Calculated properties

| Formula | Space group | Theory | Result |
|---|---|---|---|
| Cu2ThSrSi2 | P-3m1 | r2SCAN | mean atomic volume 21.4 Å³/atom |
| Rh2ZrMg2 | Cmmm | r2SCAN | intraband plasma frequency 3.70 eV; root-mean-square Fermi velocity 4.88 ×10⁵ m/s; ρλ 19.2 ×10⁻¹⁶ Ω m²; ω_p,min 2.73 eV; maximum Drude plasma frequency 4.67 eV; best-axis ρλ 12.4 ×10⁻¹⁶ Ω m² |